SiO₂ (amorphous, 4.1 surface F per nm²), reaction F* + Hf(MeCp)2Me(OMe) → Me* + Hf(MeCp)2F(OMe) (Hf(MeCp)2Me(OMe) = methoxo(methyl)bis(methylcyclopentadienyl)hafnium), 1.45 nm² cell, gas at 10 Pa
functional: transition-state theory on rev-vdW-DF2//r2SCAN+rVV10
remark: this method missed its lab check on sticking probabilities; a lower path may exist; one patch of a glass that a learned potential made; the adsorbed molecule has a nearly broken bond; the slab has a lower form; with estimated vibrations
decadic logarithm of the rate coefficient in s⁻¹ for reaction out of the adsorbed state at 250 °C: 1.9

W(110) with a (2×1) overlayer of 0.5 ML O in threefold hollow sites, reaction [C6H6N]* + HfCl4 → Cl* + [C6H6N]HfCl3* at a full inhibitor layer of aniline (bound by aniline → C6H6N* + ½ H2; 3.5 per nm²), less one molecule per cell,, 1.70 nm² cell
functional: rev-vdW-DF2//r2SCAN+rVV10
remark: not checked against measurements; from a constrained structure, not a true saddle
ETS relative to the separated reactants: -0.31 eV
ETS − EIS, with the adsorbed state as initial state (IS): 0.31 eV

a-HfO₂ (6.7 OH/nm²), reaction [C6H6N]* + ZrCl4 → Cl* + [C6H6N]ZrCl3 at a full inhibitor layer of aniline (bound by aniline + OH* → C6H6N* + H2O; 4.2 per nm²), 1.19 nm² cell, gas at 10 Pa
functional: transition-state theory on HSE06-D3(BJ)//r2SCAN+rVV10
remark: not checked against measurements; one patch of a glass that a learned potential made; with estimated vibrations
decadic logarithm of the rate coefficient in s⁻¹ for reaction out of the adsorbed state at 250 °C: 0.2

clean (100)-oriented TiN surface, reaction C5HF6O2* + H2 → Hhfac + H* at a full inhibitor layer of hexafluoroacetylacetone (enol) (bound by Hhfac → C5HO2F6* + ½ H2; 2.8 per nm²), 1.78 nm² cell, gas at 10 Pa
functional: transition-state theory on rev-vdW-DF2//r2SCAN+rVV10
remark: r2SCAN+rVV10 missed its lab check on layers' densities and losses; a higher saddle may lie on the way; an unconfirmed saddle; an upper limit; its electronic state is in doubt; other bonds change too; the loss may only thin the layer
base-10 logarithm of the per-site net rate in s⁻¹ at 150 °C, assuming no competing reactions: -17.5
base-10 logarithm of the per-site net rate in s⁻¹ at 250 °C, assuming no competing reactions: -12.6
base-10 logarithm of the per-site net rate in s⁻¹ at 350 °C, assuming no competing reactions: -9.9
base-10 logarithm of the per-site net rate in s⁻¹ at 450 °C, assuming no competing reactions: -8.1

θ-TaN(0001) bearing a full NH overlayer in the N sites of the following layer, MoO2Cl2 adsorbed, 0.89 nm² cell
functional: transition-state theory on optB88-vdW//r2SCAN+rVV10
remark: not checked against measurements; crowded by its periodic images; its electronic state is in doubt; the adsorbed molecule is an ion
Arrhenius E_des for intact molecular desorption at 250 °C: 0.71 eV
log10(k_des/s⁻¹) for molecular desorption at 150 °C: 7.5
log10(k_des/s⁻¹) for molecular desorption at 250 °C: 9.1
log10(k_des/s⁻¹) for molecular desorption at 350 °C: 10.2
log10(k_des/s⁻¹) for molecular desorption at 450 °C: 11.0

bare ruthenium(0001), (tert-butylimido)tris(dimethylamido)tantalum adsorbed on a full inhibitor layer of (dimethylamino)trimethylsilane (bound by SiMe3(NMe2) → SiC5H14N* + ½ H2; 1.9 per nm²), 1.57 nm² cell, gas at 10 Pa
functional: transition-state theory on r2SCAN+rVV10
remark: not checked against measurements; with estimated vibrations
log₁₀ of the equilibrium fractional surface coverage of the undissociated molecule at 250 °C, reactions excluded: -9.4

Ru(0001) surface covered by disordered RuO₂ with 3.8 OH/nm² (Ru native-oxide model), reaction Ru(EtCp)2 → C14H17Ru* + H* (by C-H scission, and then H2O leaves to the gas; Ru(EtCp)2 = bis(ethylcyclopentadienyl)ruthenium) at a full inhibitor layer of pyridine (bound by pyridine → pyridine*; 1.9 per nm²), less one molecule per cell,, 1.57 nm² cell
functional: r2SCAN+rVV10
remark: an unconfirmed saddle; one patch of a glass that a learned potential made
d(H–O) of the reacting pair at the TS: 1.35 Å
d(C–H) of the reacting pair at the TS: 1.30 Å
d(C–Ru) of the reacting pair at the TS: 2.40 Å

bare Cu(110), reaction Ru(tmm)(CO)3 → Ru(CO)3* + tmm* (Ru(tmm)(CO)3 = tricarbonyl(trimethylenemethane)ruthenium) at a full inhibitor layer of (dimethylamino)trimethylsilane (bound by SiMe3(NMe2) → SiC5H14N* + ½ H2; 1.9 per nm²), 1.08 nm² cell
functional: optB88-vdW//r2SCAN+rVV10
remark: not checked against measurements; a surface atom is drawn up, over an unknown barrier; the inhibitors move aside, over an unknown barrier
ΔE_rxn (separated reactants → adsorbed products): -0.25 eV

bare molybdenum(110), AlCl3 adsorbed on a full inhibitor layer of (dimethylamino)trimethylsilane (bound by SiMe3(NMe2) → SiC5H14N* + ½ H2; 2.0 per nm²), less one molecule per cell,, 1.54 nm² cell
functional: rev-vdW-DF2//r2SCAN+rVV10
remark: not checked against measurements
E_ads of the molecule (negative = bound): -2.89 eV

Si₀.₅Ge₀.₅(100)(2×1) at 1 ML H coverage (one H on each dimer atom), GeCl4 adsorbed, 1.22 nm² cell
functional: transition-state theory on r2SCAN+rVV10
remark: not checked against measurements; one random arrangement of the alloy
log10(k_des/s⁻¹) for molecular desorption at 150 °C: 12.9

amorphous Al2O3 with 7.2 OH per nm², WOCl4 adsorbed on a full inhibitor layer of (dimethylamino)trimethylsilane (bound by SiMe3(NMe2) + H* → SiC3H9* + C2H7N; 2.7 per nm²), 1.11 nm² cell
functional: rev-vdW-DF2//r2SCAN+rVV10
remark: not checked against measurements; one patch of a glass that a learned potential made; the slab has a lower form
E_ads of the molecule (negative = bound): -0.57 eV

hydroxylated monoclinic ZrO2(-111), with 4.5 bridging OH per nm², carrying the product of O-H* + Ru(cymene)(chd) → O-Ru(cymene)(chd·H)*, reaction Ru(cymene)(chd·H)* + H2 → RuH(cymene)(chd·H)* + H* (with that H on an atom that held the fragment), 1.33 nm² cell, gas at 10 Pa
functional: transition-state theory on HSE06-D3(BJ)//r2SCAN+rVV10
remark: not checked against measurements; a lower path may exist; with estimated vibrations
Arrhenius activation energy at 250 °C, relative to the adsorbed state: 0.71 eV
decadic logarithm of the rate coefficient in s⁻¹ for reaction out of the adsorbed state at 250 °C: 5.8
common logarithm of the rate coefficient for the reverse process (per second) at 250 °C: 5.5
base-10 logarithm of the per-site forward rate in s⁻¹ at 250 °C, assuming no reverse reaction: -2.8

β-Si3N4(0001) with 6.0 Cl and 6.0 NH per nm², reaction MoCl5 → MoCl4(Cl)* + Cl* (in which the surface's Si-Cl bond parts, with what it took from the surface in brackets), 1.50 nm² cell
functional: r2SCAN+rVV10
remark: not checked against measurements
ΔE_rxn (separated reactants → adsorbed products): -0.35 eV

bare rhodium(111), reaction HfCl4 → HfCl3* + Cl* at a full inhibitor layer of (dimethylamino)trimethylsilane (bound by SiMe3(NMe2) → SiC5H14N* + ½ H2; 2.0 per nm²), less one molecule per cell,, 0.99 nm² cell
functional: r2SCAN+rVV10
remark: not checked against measurements; r2SCAN+rVV10's magnetism here may be an artefact
ETS relative to the separated reactants: -2.20 eV
ETS − EIS, with the adsorbed state as initial state (IS): 0.27 eV
change in transition-state energy due to the inhibitor (inhibited − uninhibited, most favorable site on each): 0.27 eV
ΔE_rxn (separated reactants → adsorbed products): -2.78 eV